* double perovskite La₂ZnRhO₆ (010) surface, t_film = 11.3 Å: PBEsol magnetic moment 0.10 μB per atom